Computed values

[DFT (r2SCAN)] gadolinium oxyfluoride in R-3m, rhombohedral: F_vib(50 K) = 51 meV/atom, F_vib(100 K) = 49 meV/atom, F_vib(200 K) = 38 meV/atom, F_vib(298 K) = 18 meV/atom, F_vib(600 K) = -83 meV/atom, F_vib(1000 K) = -275 meV/atom
[DFT (r2SCAN)] ScAu3 in Pmmn: F_vib(50 K) = 19 meV/atom, F_vib(100 K) = 12 meV/atom, F_vib(200 K) = -16 meV/atom, F_vib(298 K) = -56 meV/atom, F_vib(600 K) = -223 meV/atom, F_vib(1000 K) = -505 meV/atom
[r2SCAN+rVV10] Ba₂MnHfSe₅ in Cmc2₁, orthorhombic: F_vib(50 K) = 22 meV/atom, F_vib(100 K) = 16 meV/atom, F_vib(200 K) = -10 meV/atom, F_vib(298 K) = -48 meV/atom, F_vib(600 K) = -206 meV/atom, F_vib(1000 K) = -477 meV/atom
[DFT (r2SCAN)] Sr2InGaO5 in Cmc21: F_vib(50 K) = 55 meV/atom, F_vib(100 K) = 53 meV/atom, F_vib(200 K) = 42 meV/atom, F_vib(298 K) = 23 meV/atom, F_vib(600 K) = -75 meV/atom, F_vib(1000 K) = -261 meV/atom
[DFT (r2SCAN)] Ag₃Mg₂PtO₆ in C2/m, monoclinic: F_vib(50 K) = 63 meV/atom, F_vib(100 K) = 61 meV/atom, F_vib(200 K) = 50 meV/atom, F_vib(298 K) = 31 meV/atom, F_vib(600 K) = -62 meV/atom, F_vib(1000 K) = -241 meV/atom
[r2SCAN+rVV10] PbS in Pnma: F_vib(50 K) = 21 meV/atom, F_vib(100 K) = 14 meV/atom, F_vib(200 K) = -15 meV/atom, F_vib(298 K) = -55 meV/atom, F_vib(600 K) = -221 meV/atom, F_vib(1000 K) = -501 meV/atom
[r2SCAN+U] MgZnMnO₄ in Imma, orthorhombic: F_vib(50 K) = 75 meV/atom, F_vib(100 K) = 74 meV/atom, F_vib(200 K) = 68 meV/atom, F_vib(298 K) = 56 meV/atom, F_vib(600 K) = -16 meV/atom, F_vib(1000 K) = -166 meV/atom
[DFT (r2SCAN)] AlB2-type vanadium diboride: F_vib(50 K) = 101 meV/atom, F_vib(100 K) = 101 meV/atom, F_vib(200 K) = 97 meV/atom, F_vib(298 K) = 90 meV/atom, F_vib(600 K) = 36 meV/atom, F_vib(1000 K) = -85 meV/atom
[DFT (r2SCAN)] BaSrBi₂O₆ in P2₁, monoclinic: F_vib(50 K) = 44 meV/atom, F_vib(100 K) = 40 meV/atom, F_vib(200 K) = 24 meV/atom, F_vib(298 K) = -1 meV/atom, F_vib(600 K) = -119 meV/atom, F_vib(1000 K) = -334 meV/atom
[DFT (r2SCAN)] AgZn₃(CO₃)₄ in C2, monoclinic: F_vib(50 K) = 100 meV/atom, F_vib(100 K) = 98 meV/atom, F_vib(200 K) = 89 meV/atom, F_vib(298 K) = 74 meV/atom, F_vib(600 K) = -4 meV/atom, F_vib(1000 K) = -156 meV/atom
[r2SCAN+rVV10] RhOF in Pmmn, orthorhombic: F_vib(50 K) = 70 meV/atom, F_vib(100 K) = 68 meV/atom, F_vib(200 K) = 61 meV/atom, F_vib(298 K) = 46 meV/atom, F_vib(600 K) = -33 meV/atom, F_vib(1000 K) = -194 meV/atom
[DFT (r2SCAN)] BaZn2As2 in P-3m1: F_vib(50 K) = 23 meV/atom, F_vib(100 K) = 18 meV/atom, F_vib(200 K) = -6 meV/atom, F_vib(298 K) = -42 meV/atom, F_vib(600 K) = -195 meV/atom, F_vib(1000 K) = -457 meV/atom
[DFT (r2SCAN)] Al4C2SeS in I-4: F_vib(50 K) = 71 meV/atom, F_vib(100 K) = 70 meV/atom, F_vib(200 K) = 63 meV/atom, F_vib(298 K) = 48 meV/atom, F_vib(600 K) = -31 meV/atom, F_vib(1000 K) = -192 meV/atom
[r2SCAN+rVV10] AgHg₂AlTe₄ in I-42m, tetragonal: F_vib(50 K) = 18 meV/atom, F_vib(100 K) = 9 meV/atom, F_vib(200 K) = -24 meV/atom, F_vib(298 K) = -68 meV/atom, F_vib(600 K) = -248 meV/atom, F_vib(1000 K) = -546 meV/atom
[DFT (r2SCAN)] BaSrHfZrO₆ in P2₁, monoclinic: F_vib(50 K) = 53 meV/atom, F_vib(100 K) = 51 meV/atom, F_vib(200 K) = 38 meV/atom, F_vib(298 K) = 16 meV/atom, F_vib(600 K) = -89 meV/atom, F_vib(1000 K) = -285 meV/atom
[DFT (r2SCAN)] Rb3Nb(O2)4 in I-42m: F_vib(50 K) = 57 meV/atom, F_vib(100 K) = 53 meV/atom, F_vib(200 K) = 36 meV/atom, F_vib(298 K) = 11 meV/atom, F_vib(600 K) = -103 meV/atom, F_vib(1000 K) = -310 meV/atom